formula; space group; functional; remark; result
RaCa2O3; P-3m1; DD-r2SCANH with spin-orbit coupling; -; minimum direct energy gap less the fundamental gap with the dielectric-dependent hybrid DD-r²SCANH 0.14 eV
In0.0625Al0.9375P/In0.375Ga0.625P on GaAs0.375P0.625(001); -; HSE06 + spin-orbit coupling; -; "conduction-band offset (In0.375Ga0.625P minus In0.0625Al0.9375P) 0.518 eV; valence-band offset (In0.0625Al0.9375P minus In0.375Ga0.625P) -0.612 eV; calculated energy gap of In0.0625Al0.9375P 2.18 eV; calculated energy gap of In0.375Ga0.625P 2.09 eV"
BaAu2P4(001) [Fddd]/La2O2Se(0001) [P-3m1]; -; r2SCAN+rVV10; -; shortest interatomic distance across the interface 1.66 Å
film of GaMn on ZrO2; -; DFT-r2SCAN; "a learned potential made the glass; this method failed a lab check: effective work function on HfO₂"; Φ_m,eff 4.02 eV
Pmmn Ag3Sn(001) on P21/c Bi2O3(010); -; r2SCAN+rVV10 with HSE06 band edges; this method failed a lab check: a barrier's change between two metals on one substrate; "electron injection barrier 0.898 eV; hole injection barrier 2.16 eV"
W2C(111) [Pbcn]/Sr3SiO(010) [Pnma]; -; r2SCAN+rVV10; -; "shortest interatomic distance across the interface 1.89 Å; interface dipole barrier 1.85 eV"
In0.1875Al0.1875Ga0.625N/GaN, coherently strained to (0001)-oriented ZnO; -; HSE06 + spin-orbit coupling; -; "conduction-band offset (GaN minus In0.1875Al0.1875Ga0.625N) 0.216 eV; calculated energy gap of In0.1875Al0.1875Ga0.625N 2.85 eV; calculated energy gap of GaN 3.04 eV"
Te(10-10) [P3_121]/GeTe(11-20) [R3m]; -; r2SCAN+rVV10; -; "work of separation W_sep 0.416 J m⁻²; shortest interatomic distance across the interface 3.29 Å; interface dipole barrier -0.423 eV"
HfTa2Se6; C2/m; r2SCAN+rVV10; -; ΔE_f -1.10 eV per atom
Ca4Al6O13(100) [I-43m] grown on Si(100) [Fd-3m]; -; r2SCAN+rVV10 with HSE06 band edges; -; "valence-band offset (Ca4Al6O13 minus Si) -3.86 eV; conduction-band offset (Ca4Al6O13 minus Si) 0.617 eV"
Li(111) [Im-3m]/Cr2AlC(0001) [P6_3/mmc]; -; r2SCAN+rVV10; -; "work of separation W_sep 2.24 J m⁻²; shortest interatomic distance across the interface 2.75 Å; ΔΦ (Li relative to Cr2AlC) -1.82 eV"
Rh(100) [Fm-3m]/HoTl(100) [Pm-3m], fit 3; -; r2SCAN+rVV10; -; "work of separation W_sep 4.95 J m⁻²; shortest interatomic distance across the interface 2.77 Å; ΔΦ (Rh relative to HoTl) 1.67 eV"
Ru(0001) on AlF3(10−10) (rhombohedral trifluoride structure); -; r2SCAN+rVV10; this method failed a lab check: a work of adhesion's change between two substrates; "work of separation W_sep 0.210 J m⁻²; metal–substrate work of adhesion W_a (not exceeding 2σ_metal) 0.208 J m⁻²; θ_c 159 °"
Y3NbO7; C222_1; DFT-r2SCAN; -; ΔE_f -3.64 eV per atom
Pbcn FeAl3Si2(001) on Fm-3m TiN(100); -; r2SCAN+rVV10; -; "work of separation W_sep 2.07 J m⁻²; shortest interatomic distance across the interface 2.00 Å; ΔΦ (FeAl3Si2 relative to TiN) 1.46 eV"
MoB(001) [I4_1/amd]/InSb(100) [F-43m], fit 2; -; r2SCAN+rVV10; this method failed a lab check: work of separation; work of separation W_sep 1.85 J m⁻²